- NaScS2 (space group No. 166), temperature: 300, bands: hse06, doping: 18: Boltzmann transport with scattering in proportion to the density of states (r²SCAN's bands fitted to HSE06's, without spin-orbit coupling) thermopower at 300 K for electron doping of 10¹⁸ cm⁻³ (scattering rate ∝ DOS) -513 uV/K, Seebeck coefficient α (p-type, carrier concentration 10¹⁸/cm³, 300 K, τ(E) ∝ 1/DOS(E)) 499 uV/K
- SbAsTe3 (space group No. 156), temperature: 300, doping: 18: scattering in proportion to the density of states in r²SCAN thermopower at 300 K for electron doping of 10¹⁸ cm⁻³ (scattering rate ∝ DOS) -339 uV/K, Seebeck coefficient α (p-type, carrier concentration 10¹⁸/cm³, 300 K, τ(E) ∝ 1/DOS(E)) 362 uV/K
- Zn4P2Se (space group No. 119), temperature: 300, doping: 18: scattering in proportion to the density of states in r²SCAN with spin-orbit coupling thermopower at 300 K for electron doping of 10¹⁸ cm⁻³ (scattering rate ∝ DOS) -200 uV/K, Seebeck coefficient α (p-type, carrier concentration 10¹⁸/cm³, 300 K, τ(E) ∝ 1/DOS(E)) 363 uV/K